First-principles data

compound  case  functional  remark  equilibrium charge state for any Fermi level position in the Si gap [e]
interstitial O near the interface of nitrided SiO2 on Si(110)  0.4 Å into the amorphous SiO2 from interface 2, bonded to 2 Si at charge 0  HSE06  one site in one model; shallow levels aren't counted; the defect moves or rebonds away from this site  0.00
Si dangling bond (backed by two N and one O) with an added SH near the Si4O5N2/Si(001) interface  4.1 Å into the amorphous Si4O5N2 from interface 1  r2SCAN  one site in one model; shallow levels aren't counted; a lower structure may be missing  0.00
interstitial B near the interface of HfO2/SiO2 on Si(001) (model 2)  0.0 Å into the amorphous SiO2 from interface 3, the second interface of SiO2 with HfO2, bonded to 2 O at charge +3, bonded to 2 Hf + 1 O at charge -1  HSE06  one site in one model; shallow levels aren't counted; includes a wider rearrangement of the stack; the defect moves or rebonds away from this site; its depth differs with its charge  1